DFT results

| Compound | Theory | Remark | Result |
|---|---|---|---|
| YH2 on AlGaN2(000-1) | r2SCAN meta-GGA | - | γ_int 0.49 J/m² |
| AlGaAs2(001) with a PdGe overlayer | r2SCAN meta-GGA | - | γ_int 0.90 J/m² |
| β-Ga2O3(100) with a CuS overlayer | r2SCAN meta-GGA | - | γ_int 1.27 J/m² |
| ZrS3 monolayer contacted by Re(0001) | r²SCAN+rVV10 with HSE06 band edges | the sheet didn't stay whole; this method failed a lab check: a barrier's change between two contacts, against spectra | E_c − E_F at the interface 0.094 eV; E_F − E_v at the interface 1.929 eV |
| a-HfO2 with a Ta3Ca overlayer | r²SCAN with HSE06 band edges | a learned potential made the glass; doubtful | E_F − E_v at the interface 4.513 eV |
| Os(0001) on La2SiO5(−101) (X1 oxyorthosilicate structure) | r²SCAN+rVV10 | this method failed a lab check: a work of adhesion's change between two substrates | work of separation 1.31 J/m²; metal–substrate work of adhesion W_a (not exceeding 2σ_metal) 1.31 J/m²; Young–Dupré contact angle 130 degrees |
| Pm-3m TbHg(110) on Cmcm TiSi2(021) | r²SCAN+rVV10 | - | work of separation 2.46 J/m²; shortest interfacial contact distance 2.58 angstrom; Φ(TbHg) − Φ(TiSi2) -1.26 eV |
| P-6m2 TaN(10-11) on P21/c Pb2O3(100) | r²SCAN+rVV10 with HSE06 band edges | this method failed a lab check: a barrier's change between two metals on one substrate | E_c − E_F at the interface 0.52 eV; E_F − E_v at the interface 1.47 eV |
| amorphous Hf0.9B0.1O1.95 on Si | r2SCAN meta-GGA | a learned potential made the glass; this method failed its lab check | gate insulator density ρ_ins 8.177 g/cc; high-frequency dielectric constant of the insulator 3.828 |
| Re(0001) bonded to BiOCl(001) (matlockite type) | r²SCAN+rVV10 | this method failed a lab check: a work of adhesion's change between two substrates | work of separation 0.50 J/m²; metal–substrate work of adhesion W_a (not exceeding 2σ_metal) 0.50 J/m²; Young–Dupré contact angle 148 degrees |
| a-ZrO2 with a crystalline V3Ti overlayer, with 2 O/nm² at the interface | r2SCAN meta-GGA | a learned potential made the glass | Φ_m of the separated electrode 4.438 eV; unrelaxed W_sep 4.057 J/m² |
| P63/mmc Ti2GaN(0001) on 4H SiC(10-10) | r²SCAN+rVV10 | this method failed a lab check: work of separation | work of separation 4.66 J/m² |
| Pm-3m TbMg(100) on P4/nmm BaHCl(001) | r²SCAN+rVV10 with HSE06 band edges | this method failed a lab check: a barrier's change between two metals on one substrate; 4f levels left out | E_c − E_F at the interface 0.45 eV; E_F − E_v at the interface 3.99 eV |
| 4H-SiC(000-1) with an Ir2P overlayer | r²SCAN with HSE06 band edges | this method failed its lab check | E_c − E_F at the interface 1.06 eV; E_F − E_v at the interface 2.08 eV |
| C2/c Ta2O5(100) on P3121 Se(10-10) | r²SCAN+rVV10 | - | work of separation 0.39 J/m²; shortest interfacial contact distance 2.89 angstrom; dipole potential step across the interface 0.70 eV |
| BiOI monolayer contacted by Ru(10-10) | r²SCAN+rVV10 with HSE06 band edges | this method failed a lab check: a barrier's change between two contacts, against spectra | E_F − E_v at the interface 2.483 eV |
| Y5Si3 on Si(001), with segregated Sb | r2SCAN meta-GGA | - | γ_int 0.10 J/m² |
| a-HfO2 with a crystalline PtV overlayer, with 7 O/nm² at the interface | r2SCAN meta-GGA | a learned potential made the glass; this method failed its lab check | effective metal work function 5.013 eV |
| Pm-3n V3Sn(110) on F-43m AlSb(110) | r²SCAN+rVV10 with HSE06 band edges | this method failed a lab check: a barrier's change between two metals on one substrate | E_c − E_F at the interface 0.85 eV; E_F − E_v at the interface 0.71 eV |
| I-4 ZnGa2S4(100) with a P6422 TaSi2(10-11) overlayer | r²SCAN+rVV10 | this method failed a lab check: work of separation | work of separation 1.00 J/m² |
| Ru(0001) bonded to MgGa2O4(001) (spinel type) | r²SCAN+rVV10 with HSE06 band edges | - | E_c − E_F at the interface 1.45 eV |
| Pmn21 AgCu2PS4(010) on Pm-3m SrTiO3(100) | r²SCAN+rVV10 | - | work of separation 0.54 J/m²; shortest interfacial contact distance 1.79 angstrom; dipole potential step across the interface 1.47 eV |
| LaNb on amorphous ZrO2 | r2SCAN meta-GGA | a learned potential made the glass; this method failed a lab check: effective work function on HfO₂ | effective metal work function 3.564 eV |
| Cmce CoGe2(110) with a Pm-3m HfIr3(110) overlayer | r²SCAN+rVV10 | - | work of separation 4.39 J/m²; shortest interfacial contact distance 2.35 angstrom; Φ(HfIr3) − Φ(CoGe2) 0.16 eV |